Q: What does r²SCAN give for Sr₂PtO₃ [Immm]?
A: The second-order elastic constant C11 is 145 GPa, the second-order elastic constant C12 is 43.2 GPa, the second-order elastic constant C13 is 59.1 GPa, the second-order elastic constant C22 is 356 GPa, the second-order elastic constant C23 is 53.1 GPa and the second-order elastic constant C33 is 279 GPa.

Q: What does r²SCAN give for Ti3NiPt2Ga2Al [Amm2]?
A: The second-order elastic constant C44 is 84.6 GPa, the second-order elastic constant C55 is 94.0 GPa and the second-order elastic constant C66 is 93.3 GPa.

Task: estimate the r²SCAN result for BiGa2Al(BO3)4 [C2].
Answer: second-order elastic constant C11 258 GPa, second-order elastic constant C12 178 GPa, second-order elastic constant C13 143 GPa, second-order elastic constant C22 378 GPa, second-order elastic constant C23 138 GPa and second-order elastic constant C33 281 GPa

Task: estimate the r²SCAN result for CuAuAl₂ [Pmm2].
Answer: second-order elastic constant C44 66.8 GPa, second-order elastic constant C55 49.2 GPa and second-order elastic constant C66 51.0 GPa

Q: What does r²SCAN give for BaCa₂Zn₂Ga₂ [R3̄m]?
A: The second-order elastic constant C11 is 80.9 GPa, the second-order elastic constant C12 is 20.3 GPa, the second-order elastic constant C13 is 22.7 GPa, the second-order elastic constant C33 is 35.3 GPa, the second-order elastic constant C44 is 22.5 GPa and the second-order elastic constant C14 is 3.2 GPa.

Q: What does r²SCAN give for LaPd₂In₂ [P2₁/m]?
A: The second-order elastic constant C46 is -9.2 GPa.

Task: estimate the r²SCAN result for Y₃Ru₄Si₁₂ [Cmce].
Answer: second-order elastic constant C11 314 GPa, second-order elastic constant C12 87.5 GPa, second-order elastic constant C13 87.2 GPa, second-order elastic constant C22 307 GPa, second-order elastic constant C23 64.1 GPa and second-order elastic constant C33 308 GPa

Task: estimate the r²SCAN result for LaIrSi₂ [Cmcm].
Answer: second-order elastic constant C44 61.9 GPa, second-order elastic constant C55 39.5 GPa and second-order elastic constant C66 66.0 GPa

Q: What does r2SCAN+U give for Nb₂MoO₆ [P2/c]?
A: The second-order elastic constant C11 is 203 GPa, the second-order elastic constant C12 is 133 GPa, the second-order elastic constant C13 is 131 GPa, the second-order elastic constant C22 is 369 GPa, the second-order elastic constant C23 is 160 GPa and the second-order elastic constant C33 is 350 GPa.

Task: estimate the r2SCAN+rVV10 result for AgAuGa2Te4 [I-4].
Answer: second-order elastic constant C16 -0.5 GPa

Q: What does r²SCAN give for Y₃CuO₆ [P1̄]?
A: The second-order elastic constant C44 is 64.7 GPa, the second-order elastic constant C55 is 91.2 GPa, the second-order elastic constant C66 is 49.8 GPa, the second-order elastic constant C14 is 4.0 GPa, the second-order elastic constant C15 is -7.2 GPa and the second-order elastic constant C16 is -8.7 GPa.

Task: estimate the r²SCAN result for Sc₂Hf₂Sn₂C [I4/mmm].
Answer: second-order elastic constant C11 222 GPa, second-order elastic constant C12 43.9 GPa, second-order elastic constant C13 46.4 GPa, second-order elastic constant C33 187 GPa, second-order elastic constant C44 27.7 GPa and second-order elastic constant C66 66.0 GPa

Task: estimate the r2SCAN+rVV10 result for Nb(AsF6)F4 [P-1].
Answer: second-order elastic constant C44 6.6 GPa, second-order elastic constant C55 5.3 GPa, second-order elastic constant C66 7.3 GPa, second-order elastic constant C14 2.7 GPa, second-order elastic constant C15 -0.9 GPa and second-order elastic constant C16 -1.4 GPa

Q: What does r²SCAN give for Hf₄GeP [P4/mcc]?
A: The second-order elastic constant C11 is 286 GPa, the second-order elastic constant C12 is 86.9 GPa, the second-order elastic constant C13 is 84.6 GPa, the second-order elastic constant C33 is 254 GPa, the second-order elastic constant C44 is 122 GPa and the second-order elastic constant C66 is 97.0 GPa.

Q: What does r²SCAN give for LaMgAgGa [F4̄3m]?
A: The second-order elastic constant C11 is 88.0 GPa, the second-order elastic constant C12 is 47.4 GPa and the second-order elastic constant C44 is 25.5 GPa.

Q: What does r²SCAN give for YScRh₄ [F4̄3m]?
A: The second-order elastic constant C11 is 245 GPa, the second-order elastic constant C12 is 143 GPa and the second-order elastic constant C44 is 87.0 GPa.

Q: What does r2SCAN+rVV10 give for PaO₂I [Cmcm]?
A: The second-order elastic constant C11 is 347 GPa, the second-order elastic constant C12 is 6.9 GPa, the second-order elastic constant C13 is 15.9 GPa, the second-order elastic constant C22 is 36.2 GPa, the second-order elastic constant C23 is 17.4 GPa and the second-order elastic constant C33 is 151 GPa.

Q: What does r²SCAN give for Sc6Rh5Ge [Immm]?
A: The second-order elastic constant C44 is 53.5 GPa, the second-order elastic constant C55 is 45.2 GPa and the second-order elastic constant C66 is 56.0 GPa.

Q: What does r²SCAN give for HfNF [P21/c]?
A: The second-order elastic constant C46 is 0.1 GPa.

Q: What does r²SCAN give for Ca4Au3Ge [Pmm2]?
A: The second-order elastic constant C44 is 23.4 GPa, the second-order elastic constant C55 is 14.7 GPa and the second-order elastic constant C66 is 36.1 GPa.

Task: estimate the r2SCAN+rVV10 result for Sn₆TeSe₂S₃ [C2/m].
Answer: second-order elastic constant C46 -5.3 GPa

Q: What does r2SCAN+rVV10 give for Sr₆AsP₂N [P2₁/c]?
A: The second-order elastic constant C46 is 2.9 GPa.

Task: estimate the r2SCAN+U result for Mn-cordierite (Mn₂Al₄Si₅O₁₈).
Answer: second-order elastic constant C11 217 GPa, second-order elastic constant C12 113 GPa, second-order elastic constant C13 101 GPa, second-order elastic constant C22 225 GPa, second-order elastic constant C23 94.6 GPa and second-order elastic constant C33 170 GPa

Task: estimate the r2SCAN+rVV10 result for C₈H₁₈N₂NiP₂S₂ [P2₁/c].
Answer: second-order elastic constant C44 5.0 GPa, second-order elastic constant C55 4.6 GPa, second-order elastic constant C66 9.4 GPa, second-order elastic constant C15 0.3 GPa, second-order elastic constant C25 -2.7 GPa and second-order elastic constant C35 -2.0 GPa